Calculated properties

CsBa₂PI₂ (P6̄m2), sheared by +3.38% between the [0001] and [112̄0] axes | r2SCAN meta-GGA | energy difference ΔE with respect to the unstrained lattice: 2.027 meV/atom | shear stress: 0.428 GPa
SnSSe (P6₃mc), biaxial ε_∥ = +1.6%, (0001) plane | PET-OMat-S+D3(BJ) (machine-learned potential) | energy difference ΔE with respect to the unstrained lattice: 4.640 meV/atom | avg. in-plane stress (+ = tension): 1.722 GPa
FeCoPtNi (Pmmm), biaxial ε_∥ = -0.8%, (010) plane | EAM (force field) | energy difference ΔE with respect to the unstrained lattice: 0.624 meV/atom | avg. in-plane stress (+ = tension): -1.089 GPa
Cd₃Zn₃S₅Se (P3m1), +1% uniaxial deformation along [112̄0] | Stillinger-Weber (force field) | energy difference ΔE with respect to the unstrained lattice: 0.752 meV/atom | uniaxial stress (tension positive): 1.046 GPa
Mg₃CTe (Pm3̄m), +2.4% biaxial strain in (001), no Poisson relaxation | r2SCAN meta-GGA | energy difference ΔE with respect to the unstrained lattice: 10.54 meV/atom | avg. in-plane stress (+ = tension): 3.746 GPa
CoZnOTe (R3m), +1% biaxial strain in (0001), no Poisson relaxation | SevenNet-l3i5 (machine-learned potential) | energy difference ΔE with respect to the unstrained lattice: 2.026 meV/atom | avg. in-plane stress (+ = tension): 1.945 GPa
ordered Ta₁.₅Nb₁.₅Si₂ (Amm2), biaxial ε_∥ = -1.6%, (001) plane | PET-OMat-S (machine-learned potential) | energy difference ΔE with respect to the unstrained lattice: 8.769 meV/atom | avg. in-plane stress (+ = tension): -5.600 GPa
Fe₃Co₃Ni₄ (P4mm), +2% uniaxial deformation along [001] | MEAM (force field) | energy difference ΔE with respect to the unstrained lattice: 3.039 meV/atom | uniaxial stress (tension positive): 4.315 GPa
zinc silicon nitride (ZnSiN₂) (R3̄m), biaxial ε_∥ = -2%, (0001) plane | DFT (PBEsol) | energy difference ΔE with respect to the unstrained lattice: 13.98 meV/atom | avg. in-plane stress (+ = tension): -14.11 GPa
ordered Hf₀.₇₅Ti₀.₂₅N (R3̄m), biaxial ε_∥ = +1.6%, (101̄0) plane | PET-MAD-S 1.6 (machine-learned potential) | energy difference ΔE with respect to the unstrained lattice: 7.290 meV/atom | avg. in-plane stress (+ = tension): 6.485 GPa
Pd₂HgAg (C2/m), +2% biaxial strain in (010), no Poisson relaxation | MACE-MPA-0 (machine-learned potential) | energy difference ΔE with respect to the unstrained lattice: 10.36 meV/atom | avg. in-plane stress (+ = tension): 4.522 GPa
Zn2SnSiO6 (R3), +2% biaxial strain in the (11-20) plane | DFT (PBEsol) | energy difference ΔE with respect to the unstrained lattice: 8.043 meV/atom | avg. in-plane stress (+ = tension): 6.645 GPa